DFT results

Al_5 cluster on the clean RuAl(110) surface (most stable of the structures adsorbed flat) was studied in PBEsol, where its shortest Al-Al distance within the cluster equals 2.61 Å, its shortest distance to a surface Ru atom equals 2.38 Å, its net Bader charge on the cluster equals 4.39 e, its net Hirshfeld spin moment on the cluster equals 0.0 μB and its adhesion energy against the free cluster frozen in this shape (positive if bound) equals 15.23 eV.
Al_4/ML-MoTe2 (ML = monolayer) (most stable of the structures adsorbed flat) was studied in r2SCAN+rVV10, where its shortest Al-Al distance within the cluster equals 2.59 Å, its shortest distance to a surface Te atom equals 2.80 Å, its net Bader charge on the cluster equals 0.81 e, its net Hirshfeld spin moment on the cluster equals 0.0 μB and its adhesion energy against the free cluster frozen in this shape (positive if bound) equals 2.23 eV.